At the HSE06 level, As substituting for Se (next to 4 Ca) in BaCa2MgSe4 in Cmcm (1 in 16) shows a lattice constant a of 4.289 Å, a lattice constant b of 14.44 Å, a lattice constant c of 14.72 Å, a mean distance from the doped site to its 4 nearest neighbours of 2.954 Å and a change in volume per atom of 0.668 %.